Calculated properties

With DFT-PBEsol, we obtain for Pt$_4$GePb (P-6m2) a theoretical E$_g$ of 0.0 eV. Calculations on a nanosheet of ZrHf$_2$S$_3$Se$_3$ (+1% uniaxial strain along the shortest lattice vector) with HSE06@PBE yield an ionisation energy of 6.3 eV. With r²SCAN+D3(BJ), we obtain for Rb2AuInBr6 (Fm-3m) a theoretical E$_g$ of 0.0 eV. Calculations on NbGeSb (P4/nmm) (ε = +3% along [110], all other strain components zero) with DFT-PBEsol yield a density of states within about 0.2 eV of the Fermi energy of 0.299 states/eV per atom, a strain-induced change in total energy of 13.62 meV per atom and a uniaxial stress (+ tensile, − compressive) of 7.433 GPa. Calculations on AlVLa$_2$O$_6$ (P4/mmm) with MACE-MPA-0 (machine-learned potential) (remark: without LO-TO splitting) yield a highest-frequency Γ mode without LO–TO splitting of 620 cm^-1. Calculations on PbNb2O6 (R3) (+1% biaxial strain in the (0001) plane, other dimensions held) with DFT-PBE yield a harmonic mean of the directional hole effective masses of 2.500 m₀, a strain-induced change in total energy of 1.430 meV per atom and a mean biaxial stress (tension positive) of 1.782 GPa. With PBE+D3(BJ), we obtain for VSn3S8 (P2/m) a density of states within about 0.4 eV of the Fermi energy of 0.321 states/eV per atom, a spin polarization P close to the Fermi level of 48.50 % and a largest on-site spin moment of 0.747 μB. With rSCAN, we obtain for Au2CuInSn4 (Pmn21) (at 1.5 GPa) a theoretical E$_g$ of 0.0 eV. With PET-OMat-S (machine-learned potential), we obtain for C11b Al$_2$Fe an elastic constant C$_{44}$ of 153.8 GPa, a VRH Poisson's ratio of 0.220, a longitudinal wave speed c$_L$ in a polycrystal of 7.523 km s⁻¹, a polycrystalline shear wave velocity of 4.510 km s⁻¹ and a Θ$_D$ (elastic) of 635.8 K. With DFT-PBE, we obtain for TiWO$_4$ (Cmmm) (biaxially strained by -4.5% in the (100) plane) a maximum distance from O to its first-shell neighbors of 1.987 Å and an ε$_⊥$ (normal to the (100) plane) of 1.805 %. With DFT-r2SCAN, we obtain for WSnLi$_2$O$_6$ (P4/m) an electron band mass of 0.44 m₀. With DFT-r2SCAN, we obtain for MoW$_6$ (R-3) (biaxially strained by +3% in the (0001) plane) a lattice parameter along the a axis of 12.23 Å, a lattice constant c of 2.685 Å, a calculated density of 17.18 g/cm³, a mean NN distance of 2.685 Å, a shortest W–X distance (X in the first shell) of 2.685 Å and a maximum distance from W to its first-shell neighbors of 2.818 Å.